First-principles data

DFT (PBE) predicts that a (001) slab of hübnerite (manganese tungsten oxide) (film thickness 10.0 Å) has an E_vac − E_VBM of 5.12 eV.
PET-MAD-S 1.6 (machine-learned potential) gives a (010) slab of orthorhombic TaNb₂CN₂ (space group Imm2) (film thickness 8.8 Å) a surface energy σ of 1.35 J/m².
PBE+D3(BJ) predicts that Zn substituting for Al in zinc-blende AlP (space group F-43m) (1 in 16) has a calculated width of the largest electronic gap close to E_F of 1.602 eV and a calculated HOMO-LUMO energy gap ΔE_HL of 0.000 eV. As measured, undoped AlP (adamantine, F-43m) has a band gap of 2.41 eV (300 K).
DFT (PBE) gives a (11-20) slab of CuPt-ordered In₀.₅Al₀.₅P (space group R3m) (film thickness 6.1 Å) an E_vac − E_VBM of 5.45 eV.
DFT (PBE) gives monoclinic Fe₃Co₂Pt (space group P2/m) a magnetic moment of 2.06 μB/atom.
DFT (PBEsol) predicts that orthorhombic Cu₃TaSe₂S₂ (space group Cmm2) has a formation energy of -0.56 eV atom⁻¹.
SevenNet-0 (machine-learned potential) gives monoclinic Cs₃Mg₃Br₇Cl₂ (space group C2/m) a bulk modulus of 16 GPa.
r2SCAN meta-GGA predicts that orthorhombic ordered Hf₀.₆Zr₀.₄N (space group Immm) has a volume per atom of 11.7 Å3/atom.
DFT-LDA gives a sheet of 3R-WS2 (space group R3m) (1 layer) an energy of cleavage of 0.19 J/m².
DFT-LDA gives rhombohedral carborundum (SiC) (space group R-3m) a lattice parameter a of 3.057 Å, a length of lattice vector c of 15.86 Å, a D_calc of 3.112 g/cm^3, an avg. NN distance r_NN of 1.738 Å and a min. internuclear distance of 1.589 Å. When SiC (4H, P63mc) is measured, the density is 3.208 g/cm³ (288 K).
PBEsol+D3 predicts that a (11-20) slab of rhombohedral ordered Mg₀.₂Cd₀.₈Se (space group R3m) (film thickness 8.7 Å) has an EA of 4.16 eV.
DFT (PBEsol) gives Bi substituting for Ge in rhombohedral CsGeBr3 (space group R3m) (1 in 7) a lattice parameter a of 7.810 Å, a length of lattice vector c of 9.557 Å, an average distance from the dopant site to its 6 nearest neighbors of 2.851 Å and a ΔV_atom/V_atom of 0.644 %.
revTPSS predicts that the (001) surface of rutile GeO2 (space group P42/mnm) (5.8 Å film) has an E_vac − E_VBM of 8.19 eV.
DFT (PBEsol) predicts that Li-site Al (next to 4 Ag and 4 Li) in rhombohedral Li₄Ag₂PbBi (space group R3m) (site fraction 1/16) (remark: doubtful) has an energy of substitution of 1.06 eV.
DFT (PBE) gives a neutral Sn vacancy in PtSn4 (space group C2/c) (30-atom cell, Sn-rich) (remark: doubtful: it includes the strain energy of another functional's geometry) an energy of formation of 0.73 eV.
PBEsol+D3(BJ) predicts that monoclinic ordered In₀.₅Al₀.₂₅Ga₀.₂₅S₀.₃₇₅Se₀.₆₂₅ (space group Pm) (remark: doubtful: it includes the strain energy of another functional's geometry) has a formation energy of -0.56 eV atom⁻¹.